Calculated properties

Formula & Space group & Case & Functional & Valence band maximum below the vacuum level [eV] \\
\hline
monoclinic Y₂OS₂ & No. 14 & (102̄) facet & DFT-r2SCAN & 5.9 \\